With ωB97M-V/C-PCM//B3LYP-D4 with no outer waters and a literature proton hydration energy, we obtain for the acid ionization [Al(C₂H₅O₇P₂)(H₂O)₄](aq) ⇌ H⁺(aq) + [Al(C₂H₅O₇P₂)(OH)(H₂O)₃]⁻(aq) (ligand, in any protonation state: 1-hydroxyethane-1,1-diphosphonate) (remark: the same calculation in ωB97M-V/SMD missed its lab check) a pKa value at 25 °C of 3.0. With ωB97M-V/SMD//B3LYP-D4 with no outer waters and a literature proton hydration energy, we obtain for the acid ionization [HfF₂(OH)₂(H₂O)₂](aq) ⇌ H⁺(aq) + [HfF₂(OH)₃(H₂O)]⁻(aq) (remark: this method missed its lab check; the method's mean absolute error on like measurements is 4.1 log units) a pKa value at 25 °C of 6.2 and a ΔrG⦵(25 °C) of 35.3 kJ/mol. With ωB97M-V/SMD//B3LYP-D4 with 12 explicit outer waters, we obtain for the acid ionization [CdF₂(H₂O)₄](aq) ⇌ H⁺(aq) + [CdF₂(OH)(H₂O)₃]⁻(aq) (remark: this method missed its lab check; the method's mean absolute error on like measurements is 1.6 log units) a pKa value at 25 °C of 7.6 and a ΔrG⦵(25 °C) of 43.4 kJ/mol. With ωB97M-V/SMD//B3LYP-D4 with no outer waters and a literature proton hydration energy, we obtain for the acid ionization [Ni(C₂O₄)(H₂O)₄](aq) ⇌ H⁺(aq) + [Ni(C₂O₄)(OH)(H₂O)₃]⁻(aq) (ligand, in any protonation state: oxalate) (remark: this method missed its lab check; the method's mean absolute error on like measurements is 4.1 log units) a pKa value at 25 °C of 11.6 and a ΔrG⦵(25 °C) of 66.1 kJ/mol. With ωB97M-V/C-PCM//B3LYP-D4 with no outer waters and a literature proton hydration energy, we obtain for [NbOF₄(H₂O)]⁻ = [NbOF₄(OH)]²⁻ + H⁺ (aqueous) (remark: the same calculation in ωB97M-V/SMD missed its lab check) a pKa value at 25 °C of 9.9. With r2SCAN-D4/SMD//B3LYP-D4 with 12 explicit outer waters, we obtain for the aqueous equilibrium C4H6NO4⁻ ⇌ C4H5NO4²⁻ + H⁺ (ligand, in any protonation state: L-aspartate) (remark: the method's mean absolute error on like measurements is 2.0 log units) a pKa value at 25 °C of 8.7. With ωB97M-V/C-PCM//B3LYP-D4 with no outer waters and a literature proton hydration energy, we obtain for the acid dissociation [Ni(C₆H₅N₃)(H₂O)₅]²⁺ ⇌ [Ni(C₆H₄N₃)(H₂O)₅]⁺ + H⁺ in water (ligand, in any protonation state: benzotriazole) (remark: the same calculation in ωB97M-V/SMD missed its lab check) a pKa value at 25 °C of 3.1. With LC-ωPBE-D3(BJ)/SMD//B3LYP-D4 with no outer waters and a literature proton hydration energy, we obtain for the acid ionization [Cu(C₆H₄O₂)(H₂O)₂](aq) ⇌ H⁺(aq) + [Cu(C₆H₄O₂)(OH)(H₂O)]⁻(aq) (ligand, in any protonation state: catecholate) (remark: the same calculation in ωB97M-V/SMD missed its lab check; the method's mean absolute error on like measurements is 4.1 log units; a ligand is largely a radical, so the oxidation state is only formal) a pKa value at 25 °C of 7.8. Calculations on the aqueous equilibrium HP2O7³⁻ ⇌ P2O7⁴⁻ + H⁺ (ligand, in any protonation state: pyrophosphate) with ωB97M-V/SMD//B3LYP-D4 with 12 explicit outer waters (remark: the method's mean absolute error on like measurements is 1.1 log units) yield a pKa value at 25 °C of 9.1 and a ΔrG⦵(25 °C) of 51.9 kJ/mol. With DLPNO-CCSD(T)/CBS//B3LYP-D4 plus ωB97M-V/SMD solvation with no outer waters and a literature proton hydration energy, we obtain for the acid ionization [Ge(C₂O₄)(OH)₂(H₂O)₂](aq) ⇌ H⁺(aq) + [Ge(C₂O₄)(OH)₃(H₂O)]⁻(aq) (ligand, in any protonation state: oxalate) (remark: the same calculation in ωB97M-V/SMD missed its lab check; the method's mean absolute error on like measurements is 4.4 log units) a pKa value at 25 °C of -2.3. With PBE0-D3(BJ)/SMD//B3LYP-D4 with no outer waters and a literature proton hydration energy, we obtain for the aqueous-phase conversion of [Ir(OH)₂(H₂O)₄]⁺ to [Ir(OH)₃(H₂O)₃] with release of H⁺ (remark: the same calculation in ωB97M-V/SMD missed its lab check; the method's mean absolute error on like measurements is 4.1 log units) a pKa value at 25 °C of 6.9. With LC-ωPBE-D3(BJ)/SMD//B3LYP-D4 with no outer waters and a literature proton hydration energy, we obtain for the aqueous equilibrium [Cu(C2O4)(H2O)]⁻ ⇌ [Cu(C2O4)(OH)]²⁻ + H⁺ (ligand, in any protonation state: oxalate) (remark: the same calculation in ωB97M-V/SMD missed its lab check; the method's mean absolute error on like measurements is 4.1 log units) a pKa value at 25 °C of 12.9.